C dangling bond (backed by three Si, a C adatom over a second-layer C) with added OH near the interface of SiO2 on the polar faces of 4H-SiC, d = 0.4 Å into a-SiO2 from interface 1, 4H-SiC(0001) Si face / a-SiO2 by r2SCAN (remark: one site in one model; a metastable level in HSE06; a lower structure may be missing; the defect moves or rebonds away from this site; its depth differs with its charge; the same calculation in HSE06 missed its lab check) -> transition level above valence band of 4H-SiC (+2/+1) 0.49 eV, transition level above valence band of 4H-SiC (+1/0) 0.35 eV